First-principles data

Q: What does r2SCAN give for HfNiH3 [R-3c, No. 167]?
A: The volume is 7.5 Å³/atom.

Task: estimate the LDA result for Zn24S23 [Pm].
Answer: bulk modulus 82 GPa

Q: What does PBEsol give for a (0001) slab of Cu4S3 [R-3m, No. 166]?
A: The surface energy is 0.30 J/m2.

Task: estimate the the study of adsorption in HSE06+D4 (starting from r²SCAN's structures) result for the (001) surface of Ta3Ru12Ga10Ge [Amm2] (remark: on one of two sides that nearly tie).
Answer: adsorption energy of H by HSE06+D4 -0.32 eV and adsorption energy of H less that of CO by HSE06+D4 0.30 eV